Simulation summary

Formula; Symmetry; System; Theory; Result
CoNi4Al5; C2/m; -; r2SCAN meta-GGA; "unit-cell edge length a 12.17 Å; b 4.030 Å; lattice constant c 4.945 Å; ρ_calc 6.107 g/cm³; mean nearest-neighbour distance 2.447 Å; conventional unit cell angle β 106.0 degrees"
Ba5Sr4Ca4; P-1; Y substituting for Sr, 1 in 8; DFT (PBEsol); substitution energy E_sub 0.69 eV
Al4Cr; -; (101) surface slab, about 12 Å thick ({215} on the underlying tetragonal axes), with In for the outermost Al; DFT (PBEsol); "mean nearest-neighbour distance 2.634 Å; vertical distance between the top and bottom atoms 12.21 Å; distance from a substituted site to the nearest host atom in the film 2.836 Å"
tetragonal CoFe2; I4/mmm, No. 139; -; PBEsol+DMFT; "largest long-lived d-shell local moment in the paramagnetic state 2.144 Bohr magnetons; maximum short-time (τ = 0) d-shell moment 2.536 Bohr magnetons"